Calculated properties

## CuInP2S6-type monolayer of CuInP2Se6, lowest form kept from a search in a 1×2 cell, on the polar form's lattice, space group P21
r2SCAN+rVV10 results
remark: not checked against measurements; only roughly relaxed, and may have returned to the polar or another known form
E_rel (reference: polar phase): 20 meV per 10-atom cell
magnitude of the electrostatic potential step across it: 0.000 V
thickness between the outermost atomic planes: 4.02 angstrom

## V_Si near the interface of SiO2 on the polar faces of 4H-SiC, SiO2 on carbon-face (000-1) 4H-SiC, site in the SiC 6.4 Å away from interface 2, with 4 nearest-neighbour C
DFT-HSE06 results
remark: one site in one model; the defect moves or rebonds away from this site
net spin magnetic moment in charge state +1: 1 μB
R_min(C-C) across the vacancy (charge +1): 1.55 angstrom
max. Hirshfeld spin per atom (C, q = +1): 0.47 μB

## monoclinic HfO2 (P21/c), interstitial H next to interstitial H, net spin 0 μB at charge 0 and 1 μB at charge -1
DFT-r2SCAN results
remark: one charge is never the lowest (negative U); one charge would lose its carrier to a band; the host also self-traps holes; such energies were too low in their lab check
Eem for hole capture at q = -1 (vertical, if radiative): 3.24 eV

## amorphous InGaZnO4 quenched at 270 K/ps, Ga atom (bonded to 4 O; 2.36 Å from the defect) at an O vacancy holding two H (charge +2; as one H on metal and a hydroxyl; the missing O was bonded to 1 In, 1 Ga and 2 Zn; nearest metals Ga at 1.8 Å, In at 2.1 Å, Zn at 2.4 Å, Zn at 2.5 Å and In at 3.5 Å)
LAK on r2SCAN geometries results
remark: such values missed their lab check; a learned potential made the glass; the sign means little, as η is near 1
⁷¹Ga C_Q: -11.9 MHz

## ceria (CeO2) (Fm-3m), N in an interstitial position
DFT-HSE06 results
remark: a lower state may be missing; r2SCAN misplaces the host's 4f levels; the host's gap may be too narrow; this method missed its lab check
ε(3+/2+) − Ev: 1.35 eV
Ec − ε(3+/2+): 2.27 eV
ε(2+/+) − Ev: 1.93 eV
Ec − ε(2+/+): 1.70 eV
ε(+/-) − Ev: 2.51 eV
Ec − ε(+/-): 1.12 eV

## gas-phase dissociative ionization e⁻ + GaH2(NHMe) → GaH2 + NHMe⁺ (rearranged) + 2 e⁻
CCSD(T)//ωB97X-D3(BJ) results
remark: not checked against measurements
Eth (thermochemical, 0 K): 9.74 eV

## ZrO2 in the tetragonal P42/nmc phase, epitaxial constraint: polar phase (001), biaxial strain -2%, orientation chosen by lowest energy for this phase
DFT-r2SCAN results
remark: not checked against measurements
⟨ε∞⟩: 5.10

## Si-terminated C49-TiSi2(021) slab (cell edges a < c < b) with adsorbed SiHCH3
RPBE//rev-vdW-DF2 results
remark: the same calculation in rev-vdW-DF2 missed its lab check
ΔE_form with CH4, SiH4 and H2 gases as the energy reference: 0.15 eV

## bare ruthenium(0001), reaction [C4H10O3P]* + MoCl5 → Cl* + [C4H10O3P]MoCl4* at a full inhibitor layer of butylphosphonic acid (bound by BuPO3H2 → PC4H10O3* + ½ H2; 5.7 per nm²), less one molecule per cell,, 1.57 nm² periodic slab model
r2SCAN+rVV10 results
remark: not checked against measurements; includes a rearrangement of the surface; other bonds change too; the reference layer relaxed to a lower form
energy change of reaction from isolated reactants to adsorbed products: -3.47 eV

## amorphous mixed oxide of indium, gallium and zinc in the atomic proportions 2:1:2, Zn atom (bonded to 4 O; to 5 O without the defect; 3.23 Å from the defect) at an O vacancy holding one H (charge +1; as H on metal; the missing O was bonded to 1 In and 2 Ga; nearest metals Ga at 2.1 Å, Ga at 2.4 Å, In at 2.7 Å, Zn at 3.2 Å and Zn at 3.2 Å)
LAK on r2SCAN geometries results
remark: such values missed their lab check; a learned potential made the glass
⁶⁷Zn NMR quadrupolar coupling parameter C_Q: -18.2 MHz

## non-crystalline SiO2 carrying 4.1 OH per nm² of surface, B atom (in BF2; bonded to 2 F, and to O of the surface) of reacted BF3 (split into BF2 (on O) and F (on Si)), 0.69 nm⁻² coverage
r2SCAN ΔSCF on r2SCAN+rVV10 geometries results
remark: not checked against measurements; one small patch, and a learned potential made the glass; the surface is metastable, as it has a lower form; other products may be lower
B 1s XPS peak shift in binding energy, referenced to B with 3 bonded F neighbours in BF3 vapour: -2.23 eV
initial-state component of the B 1s binding energy shift with respect to B coordinated by 3 F atoms in gaseous BF3: -0.51 eV
B 1s final-state shift (screening part only) vs. B bonded to 3 F in BF3(g): -1.72 eV

## bare buckled-dimer Si(100)-p(2×2) + F (6.8 nm⁻²), recoil ejection of SiF from the surface, entire SiF fragment knocked perpendicularly away from the surface, initially held by 3 Si–Si bonds with its Si atom 1.51 Å lower than the highest atom, lateral cell area 1.18 nm², 0 K
HSE06 on r2SCAN geometries results
remark: the same calculation in r2SCAN missed its lab check on differences between elements' cohesive energies
unrelaxed removal energy of neutral SiF (all atoms fixed): 6.42 eV